Calculated properties

With r²SCAN on HSE06 geometries, we obtain for the sulfur–silicon complex (S_O–Si_Hf) in monoclinic HfO₂ (space group P2₁/c) (charge +1, spin 1/2, on the O site with 4 Hf at a mean 2.20 Å, about C1 symmetry, nucleus: O with 1 Si at 1.76 Å and 2 Hf at 2.12 to 2.19 Å, 2.62 Å from the atom with the most spin) (remark: this charge is never the stable one; in a test radical the isotropic part was over 25% off the all-electron value) an isotropic ¹⁷O hyperfine coupling a of -4.96 MHz and an axial ¹⁷O hyperfine coupling b (A∥ = a + 2b) of -3.07 MHz.

Calculations on the magnesium–silicon complex (Mg_Al–Si_Al) in sapphire (Al₂O₃) (charge -1, spin 1/2, about C1 symmetry, nucleus: O with 1 Si at 1.74 Å and 3 Al at 1.87 to 2.12 Å, 1.74 Å from the atom with the most spin) with DD-PBE0 on HSE06 geometries (remark: this charge is never the stable one) yield an isotropic ¹⁷O hyperfine coupling a of -102 MHz, an axial ¹⁷O hyperfine coupling b (A∥ = a + 2b) of -8.33 MHz, a quadrupole coupling eQVzz/h of ¹⁷O of -3.11 MHz and a net spin on the atom (in its Voronoi cell) of 0.055 electrons.

With DD-PBE0 on HSE06 geometries, we obtain for vanadium (V, which isn't a vacancy) on Zr's site in monoclinic ZrO2 (space group P21/c) (charge -1, spin 1, about C1 symmetry, nucleus: O with 3 Zr at 2.13 to 2.26 Å and 1 V at 2.19 Å, 2.19 Å from the atom with the most spin) an isotropic ¹⁷O hyperfine coupling a of 1.93 MHz, an axial ¹⁷O hyperfine coupling b (A∥ = a + 2b) of 0.98 MHz, a quadrupole coupling eQVzz/h of ¹⁷O of -1.01 MHz and a net spin on the atom (in its Voronoi cell) of 0.014 electrons.